## Mg₂CdHgTe₄ [I4̄, no. 82], I on the Te site, substituted fraction x = 1/16
DFT-HSE06 results
remark: doubtful: it includes the strain energy of another functional's geometry
energy of substitution: 0.99 eV

## LaZnAl [P4/nmm], Ga substituting for Al, 1 in 8
DFT-PBEsol results
energy of substitution: -0.20 eV

## Ir₃Zn [I4/mmm, no. 139], Ga on the Zn site, substituted fraction x = 1/8
PET-OMAD-S (machine-learned potential) results
energy of substitution: -0.41 eV

## IrSn₂ [Fm3̄m, no. 225], Pd on the Sn site, substituted fraction x = 1/16
r2SCAN+SOC results
energy of substitution: 0.62 eV

## Hf₆GeAs₂ [P31m, no. 157], Nb on the Hf site (12-fold site), substituted fraction x = 1/18
DFT (LDA) results
remark: doubtful: it includes the strain energy of another functional's geometry
energy of substitution: 0.44 eV

## A15 Mo3Si [Pm-3n], Sr substituting for Mo, 1 in 24
DFT (LDA) results
remark: doubtful: it includes the strain energy of another functional's geometry
energy of substitution: 4.60 eV

## Ti3SnO8 [P2], As substituting for O (site 2 of 4), 1 in 16
r2SCAN+rVV10 results
energy of substitution: 7.95 eV

## MgIrO4 [Pnc2], S substituting for O (next to 2 Ir and 1 Mg), 1 in 16
DFT-PBEsol results
energy of substitution: 1.82 eV

## Cu3GaAl2Se6 [C2], S substituting for Se (site 4 of 6), 1 in 12
PET-OMAD-S (machine-learned potential) results
energy of substitution: -0.37 eV

## Ag₂CuVTe₄ [P4̄2m, no. 111], Co on the Cu site, substituted fraction x = 1/4
rMS-RPBEl results
remark: doubtful: it includes the strain energy of another functional's geometry
energy of substitution: 0.31 eV

## HfZr3CN3 [P4mm], W substituting for Zr (next to 6 N), 1 in 12
OFR2 results
remark: doubtful: it includes the strain energy of another functional's geometry
energy of substitution: 4.01 eV

## TeS2 [C2], Bi substituting for S, 1 in 16
HSE06+D3(BJ) results
remark: doubtful: it includes the strain energy of another functional's geometry
energy of substitution: 0.70 eV

## AgBiCr2O8 [I-4], V substituting for Cr (site 1 of 2), 1 in 8
DFT-r2SCAN results
remark: doubtful
energy of substitution: -0.88 eV

## Cu₆ZnGa [P6̄m2, no. 187], Pd on the Cu site (site 1 of 2), substituted fraction x = 1/18
AM05 results
remark: doubtful: it includes the strain energy of another functional's geometry
energy of substitution: -0.64 eV

## Sb₂Se₂Te [R3m, no. 160], As on the Se site (6-fold site), substituted fraction x = 1/14
rVV10 results
energy of substitution: 1.16 eV

## IrSbTe [P2₁3, no. 198], Si on the Sb site, substituted fraction x = 1/8
SevenNet-0 (machine-learned potential) results
energy of substitution: 0.08 eV

## yttrium hexaboride [Pm3̄m, no. 221], Mg on the Y site, substituted fraction x = 1/8
DFT-PBEsol results
energy of substitution: 2.87 eV

## Pt₂Si₃ [P6₃/mmc, no. 194], Na on the Si site (6-fold site), substituted fraction x = 1/18
PET-MAD-S 1.6 (machine-learned potential) results
energy of substitution: -0.16 eV

## VMoC [Pca2₁, no. 29], S on the C site, substituted fraction x = 1/8
r2SCAN+SOC results
remark: doubtful: it includes the strain energy of another functional's geometry
energy of substitution: 1.26 eV

## TiNbGe [I4/mmm, no. 139], Sn on the Nb site, substituted fraction x = 1/10
DFT-r2SCAN results
energy of substitution: 1.74 eV

## RbVN₂ [Fd3̄m, no. 227], C on the N site, substituted fraction x = 1/16
PET-MAD-S 1.6 (machine-learned potential) results
remark: doubtful: the cell's symmetry or starting geometry may have kept it from a lower structure
energy of substitution: 3.63 eV

## Ca₂LaAl₉ [R3̄m, no. 166], Mg on the Ca site, substituted fraction x = 1/8
DFT-HSE06 results
energy of substitution: 1.01 eV

## Ta₂NbWS₈ [Pmm2, no. 25], Br on the S site (site 4 of 4), substituted fraction x = 1/32
DFT (LDA) results
remark: doubtful: it includes the strain energy of another functional's geometry
energy of substitution: -0.31 eV

## TlAuSe [C2/m], Sb substituting for Se, 1 in 12
DFT-PBEsol results
energy of substitution: 1.15 eV

## Y₂Ru₂BSi₂ [C2/m, no. 12], C on the B site, substituted fraction x = 1/4
DFT-HSE06 results
remark: doubtful: it includes the strain energy of another functional's geometry
energy of substitution: 0.35 eV

## Li₂CuAsS₄ [I4̄2m, no. 121], Zn on the Li site, substituted fraction x = 1/8
DFT-HSE06 results
remark: doubtful: it includes the strain energy of another functional's geometry
energy of substitution: 1.73 eV

## MoMnGaC [P6₃mc, no. 186], Si on the C site, substituted fraction x = 1/8
MACE-MPA-0 (machine-learned potential) results
energy of substitution: 1.36 eV

## Fe₃Al₂Si₃ [P1̄, no. 2], Mo on the Al site (13-fold site), substituted fraction x = 1/8
DFT (LDA) results
remark: doubtful: it includes the strain energy of another functional's geometry
energy of substitution: 2.07 eV

## YSc₄AlN₆ [Pm, no. 6], Hf on the Sc site (site 4 of 4), substituted fraction x = 1/16
DFT-HSE06 results
remark: doubtful: it includes the strain energy of another functional's geometry
energy of substitution: -0.11 eV

## Ba3Y4O9 [R3], Eu substituting for Y (site 2 of 4), 1 in 8
SCAN+rVV10 results
remark: doubtful: it includes the strain energy of another functional's geometry
energy of substitution: 2.13 eV

## Co₃Si [P6₃/mmc, no. 194], As on the Si site, substituted fraction x = 1/6
r2SCAN+rVV10 results
remark: doubtful: the cells may be in different spin or electronic states, so their differences needn't come from the stated change
energy of substitution: 1.27 eV

## cubic niobium-tin, Bi on the Nb site, substituted fraction x = 1/24
DFT-r2SCAN results
remark: doubtful: it includes the strain energy of another functional's geometry
energy of substitution: 1.21 eV